Computed values

[r2SCAN+rVV10] (101) surface of α-cristobalite SiO2 with 4.9 Q³ silanols/nm², band of the Si-O stretch of OH bonded to Si (mixed with the bend of OH bonded to Si; motion of the slab's own bonds; the higher in wavenumber of 2 such; one mode per cell) at the reacting site before the step O-SiMe3* + SiH(NMe2)3 → O-SiH(NMe2)2* + SiMe3(NMe2) (earlier: SiMe3(NMe2) binds at O-H and loses NMe2 as HNMe2), lateral cell size 1.6 nm²: d_avg of the bonds involved in the stretching mode = 1.630 Å, interatomic force constant along the bond axis, from the Cartesian Hessian = 26.3 eV/Å², fraction of the band's vibrational character from the assigned motion = 51 %